Computed values

Bi2Ni (#12) / SevenNet-0 (machine-learned potential) / bulk modulus: 50 GPa
Al2AsP (#160), neutral vacant aluminum site (Va_Al) (next to 3 As and 1 P), 28-site supercell / PBEsol (remark: doubtful: the moment doesn't fit the electron count, so bands are partly filled on this k-mesh) / net spin moment of the cell: 1.146 μB / largest spin moment on one atom: 0.208 μB
Hf2S4Te2Zr (#12) / PBE+D3(BJ) / volume: 25.0 Å³ per atom
Cu6Ni(100) surface (#12), 8.4 Å thick layer / r²SCAN / density of states within about 0.2 eV of the Fermi level: 0.418 states/eV per atom
α-Ga2O3 (R-3c), (0001) surface, 9.0 Å film / PBEsol / calculated band gap: 2.94 eV; vs observed: bulk Ga2O3 (α, corundum, R-3c): band gap 5.1 eV
AlGaInP3 (#156) / PBEsol / lowest optical phonon at the zone centre (negative if imaginary): 57.77 cm⁻¹
CdTi2(110) surface (#139), 4.1 Å thick layer / PBE / surface energy: 1.48 J/m²
ramsdellite manganese(IV) oxide(001) surface, 9.3 Å thick layer / PW91 (remark: not the ground state) / electron affinity: 5.96 eV; vs observed: MnO2 (β, P42/mnm): electron affinity 5.29 eV (pyrolytic, high vacuum after heat treatment)
C5Ti4W (#166) / PBEsol / density of states within about 0.4 eV of the Fermi level: 0.255 states/eV per atom
calcite-type InBO3 (R-3c), neutral In vacancy, 40-atom cell, from the pure elements / r²SCAN / formation energy: 10.59 eV
AsGa4Sb3 (#215) / PET-OMat-S (machine-learned potential) / shear modulus (Hill average): 30.01 GPa / Young's modulus (Hill average): 74.23 GPa / energy of mixing from GaSb and GaAs in the F-43m structure: 17.49 meV/atom / Poisson's ratio (Hill average): 0.237 / Vickers hardness (empirical estimate): 4.531 GPa / longitudinal speed of sound in a polycrystal: 4.070 km/s
Cd2Hg5Te7 (#160) / PBEsol / lattice constant a: 4.609 Å / lattice constant c: 78.78 Å
NiPd(10-10) surface (#166), 4.6 Å thick layer / PBEsol / density of states within about 0.2 eV of the Fermi level: 1.671 states/eV per atom / spin polarisation near the Fermi level: -74.41 % / largest spin moment on one atom: 0.944 μB
Cs4Ba3Na5 (Amm2) / LDA / density of states within about 0.4 eV of the Fermi level: 1.040 states/eV per atom / energy of mixing from CsBa2 and CsNa2 in the P63/mmc structure: 37.10 meV/atom
BaSSe(010) surface (#9), 7.2 Å thick layer / PBEsol / ionization energy: 3.73 eV
nevskite (bismuth monoselenide), neutral vacant bismuth site (Va_Bi) (site 2 of 3), 36-atom supercell, Bi-rich conditions / PBE+D3(BJ) / formation energy: 1.76 eV
Nb2Se3 (P-1), neutral Se vacancy (3-fold site), 30-atom cell / GFN1-xTB (tight binding) / density of states within about 0.4 eV of the Fermi level: 1.365 states/eV per atom
CoAl (cobalt monoaluminide) (#187) / LDA / magnetic moment: 0.21 μB per atom
NiAl3 (nickel trialuminide) (#12), (010) surface plane, 5.6 Å thick layer / PBE / calculated band gap: 0.00 eV; vs observed: bulk NiAl3 (Pnma): band gap 0 eV (metallic, no gap)
HfO8Zr3 (#1), neutral vacant zirconium site (Va_Zr) (site 3 of 3), 36-site supercell / PBE / calculated widest gap near the Fermi level: 3.253 eV / calculated gap between filled and empty levels: 0.046 eV
AlInO3(11-20) surface (#161), 7.8 Å thick layer / LDA / calculated smallest direct gap: 1.561 eV
TiGeCSi (P3m1), neutral C vacancy, 36-atom cell / PBEsol / mean outward shift of the defect site's first shell of neighbours: 0.012 Å / largest shift of a host atom: 0.305 Å
MgSnAs2 (R3m), Te substituting for As (next to 3 Mg and 1 Sn), 1 in 14 / r2SCAN+D3(BJ) / density of states within about 0.4 eV of the Fermi level: 0.119 states/eV per atom
6R-calcium disilicide, calcium-site scandium (Sc_Ca), Sc doping level: 25% / PBEsol / density of states within about 0.4 eV of the Fermi level: 0.275 states/eV per atom
Re2N (P63/mmc), (10-10) surface, 4.9 Å film / PBEsol / surface energy: 2.06 J/m²
Li2Mg (Cmcm) / r²SCAN / density of states within about 0.4 eV of the Fermi level: 0.453 states/eV per atom
AlInN2 (#115) / AM05 / calculated band gap: 1.17 eV; vs observed: Al0.5In0.5N (alloy, wurtzite, P63mc): optical gap 2.56 eV (film, sputtered on sapphire, degenerate n-type 10^20-10^21 cm-3, Burstein-Moss shifted)
Co2CuNi(100) surface (#139), 3.4 Å thick layer / PBEsol / mean distance to the nearest neighbour: 2.333 Å / distance between the film's outermost nuclei: 2.119 Å / shortest distance between two atoms: 2.281 Å
BiAs (bismuth arsenide) (#12) / PBEsol / shortest distance between two atoms: 2.635 Å
Ta2WMo (Immm) / SevenNet-0 (machine-learned potential) / lowest optical phonon at the zone centre (negative if imaginary): 73.42 cm⁻¹
cubic boron nitride(110) surface, 5.1 Å thick layer / PBE0@PBE / calculated band gap: 4.78 eV; vs observed: bulk BN (cubic (c-BN), F-43m): band gap 6.35 eV
CuPt-type As2GaIn, neutral indium self-interstitial (In_i), 28-site supercell / r²SCAN / largest shift of a host atom: 1.509 Å